DFT-HSE06 run on Si dangling bond (backed by two O and one Si) with Al in place of the Si near the interface of SiO2 on Si0.75Ge0.25(110) strained to Si, within non-crystalline SiO2, 1.4 Å from interface no. 1 (remark: one site in one model; shallow levels aren't counted) finished: stable charge across the gap of Si0.75Ge0.25 = 0.00 e
PBEsol ΔSCF on r2SCAN+rVV10 geometries run on Ge(100)-(2×1):H,OH with one of each on every dimer and all OH along the same edge of the row, C atom (in C5H2F6O2; bonded to H and 2 C) of reacted hexafluoroacetylacetone (enol) (turned into C5H3F6O3 (with OH from the slab, on Ge)), adsorbate coverage of 0.78 per nm² (remark: its lab check passed, but had no case like this; other products may be lower) finished: core-level C 1s binding energy (from the vacuum level of the adsorbate-free surface, calibrated to one measured line) = 289.49 eV
r2SCAN with semicore states run on amorphous gallium-zinc oxide (1:1 Ga:Zn), O atom (bonded to 1 Ga and 2 Zn at 1.84 to 1.96 Å) (the higher in coupling of 2 such), pristine structure from quench run 5 (remark: such values missed their lab check; a learned potential made the glass) finished: quadrupole coupling C_Q of ¹⁷O = 5.92 MHz
optB88-vdW//rev-vdW-DF2 run on cyclo[CH2CH2CH2CH2CH2]* → cyclo[CH2CH2CH2CH2CH]* + H* on Pt(111) (remark: the same calculation in rev-vdW-DF2 missed its lab check) finished: activation barrier from the adsorbed reactant = 0.74 eV, energy of the transition state relative to the gas-phase reactant = 0.01 eV
PBEsol on HSE06 geometries run on cubic Y2O3 (space group Ia-3), Al on Y's site next to interstitial H, charge 0, spin 1/2, on the Y site with 6 O at a mean 2.28 Å, about C1 symmetry, nucleus: Y with 6 O at 2.20 to 2.46 Å, 3.97 Å from the atom with the most spin (remark: this charge is never the stable one) finished: net spin on the atom (in its Voronoi cell) = 0.012 electrons
r2SCAN with semicore states run on amorphous gallium-zinc oxide (1:5 Ga:Zn), Zn atom (bonded to 4 O at 1.87 to 2.17 Å), pristine structure from quench run 6 (remark: such values missed their lab check; a learned potential made the glass) finished: quadrupole coupling C_Q of ⁶⁷Zn = 36.7 MHz
r2SCAN on r2SCAN+rVV10 geometries run on Ir(111), with a quarter layer of O in fcc hollows (2×2), O atom (bonded to C and Ti, and to Ir of the surface; one of 3 alike) of intact adsorbed Ti(OMe)4, coverage 0.98 per nm² (remark: a bond of the surface opens) finished: Bader charge of O (ground state) = -1.09 e, Bader charge of O (with the core hole, counting its charge) = -0.71 e, adsorbate's gain of Bader electrons with the core hole (which overstates the charge transfer) = 0.56, range of the initial-state O 1s shifts over the like atoms (highest less lowest) = 0.38 eV
RPBE on rescaled rev-vdW-DF2 geometries run on substitutional Zn at a top-layer Si site of Ni/Si-terminated NiSi(010), indices refer to a cell with b < a < c (remark: the same calculation in rev-vdW-DF2 missed its lab check on pure metals) finished: substitution energy (Zn taken from solid Zn, Si returned to solid Si) = 0.11 eV, segregation energy (from the like site 5.0 Å deep, negative if this site is favored) = -0.58 eV
DFT-r2SCAN run on a-In–Ga–Zn–O with cation ratio In:Ga:Zn = 1:4:1, Ga atom (bonded to 5 O; 3.41 Å from the defect) at interstitial H (charge -1; as H on metal; nearest metals Zn at 1.6 Å, Ga at 1.8 Å, Ga at 2.4 Å, Ga at 2.8 Å and Ga at 2.9 Å) (remark: not checked against measurements; a learned potential made the glass; usually not the lowest form at this charge; includes a lasting rearrangement of the glass; without the cell's charged background, about 0.2 eV higher per unit of positive charge; with the core hole its sign may differ) finished: initial-state Ga 1s binding-energy shift (relative to its element's mean in the defect-free film) = 0.14 eV, initial-state Ga 1s binding-energy shift (relative to the same atom without the defect) = 0.08 eV
LDA on r2SCAN+rVV10 geometries run on free-standing (001) slab of polar orthorhombic (Pca21) ZrO2 with 6 cation layers, polar c axis, 1×2 supercell, 2 OH⁻ adsorbed on the positive surface and as many H⁺ on the negative, 1 Ba substituting for Zr and 1 O vacancy, all per 53 Å² cell, dopants in the central layers (remark: not checked against measurements; sensitive to the arrangement of H; its sign can depend on which middle layer the dopants took) finished: change on doping in the vacuum-level step (polarization's positive face minus polarization's negative face) = -0.27 eV
rev-vdW-DF2 run on reaction Rh(EtCp)(cod)* → Rh(cyclo[C(CHCH3)CHCHCHCH])(cod)* + H* on Rh(100), cod: 1,5-cyclooctadiene (remark: this method missed its lab check) finished: energy of the transition state relative to the gas-phase reactant = -1.73 eV
HISS run on interstitial H in amorphous Sn-Zn oxide (Sn:Zn = 1:2), mean over sites (remark: a learned potential made the glass; not checked against measurements; in r2SCAN it would probably ionise first at some sites) finished: lowest single-hop barrier (charge -1, H moves among the metals) = 1.08 eV
LAK on r2SCAN geometries run on c-SrTiO3:Ge (Pm-3m) with Ge_Ti on 12.5% of Ti sites, 2.1×10²¹ cm⁻³, periodically repeated neutral dopants, lattice constants fixed at the undoped r2SCAN values, no SOC (remark: not checked against measurements) finished: band velocity relative to the undoped band's (corrected for the array's band folding, conduction band, at the level that one electron per dopant would reach) = 0.96, spectral weight kept by the unfolded band (conduction band, at the level that one electron per dopant would reach) = 87 %, share of the band on Ge (conduction band, at the level that one electron per dopant would reach) = 0.1 %, share of the band on the replaced atom before doping (conduction band, at the level that one electron per dopant would reach) = 12 %
HSE06 on r2SCAN+rVV10 geometries run on a free-standing (001) film of 6 cation layers cut from polar orthorhombic (Pca21) HfO2, polar axis c, with 1 HF taken up on each face per 26 Å² cell, faces named by its polarization as cut (remark: not checked against measurements; the film left that phase as it relaxed, and what it became depends on the search) finished: excess energy per surface area (mean of both faces, relative to the crystal and free HF at 0 K) = 0.003 J/m², energy relative to the bulk monoclinic (P21/c) phase and free HF at 0 K = 73.3 meV per cation
r2SCAN + Landauer transport run on Ni at the Σ5 (310)[001] symmetric tilt grain boundary in fcc Al, interstitial, 0.99 solute atoms per nm² (remark: this method missed its lab check on pure metals' clean boundaries; may not be converged) finished: specific resistance added to the clean boundary's = 0.023 fΩ m², specific resistance = 0.369 fΩ m², mean electron reflection probability = 34.6 %, Landauer conductance per area = 0.9390 ×10¹⁵ S/m²
ωB97M-V/C-PCM//B3LYP-D4 run on GeH2(SiH3)–SiH3 + H2O (aqueous Ge–Si cleavage, SiGe cluster model), no additional explicit H2O molecules, 1 mol/L etchant, direct route without an adduct (remark: this method missed its lab check; the change with temperature is unreliable; ωB97M-V's barriers for Ge and SiGe are far above those from measured etch rates) finished: log10 of the Eyring rate per bond in s⁻¹ (80 °C, in pure water) = -20.3, log10 of the Eyring rate per bond in s⁻¹ (160 °C, in pure water) = -14.8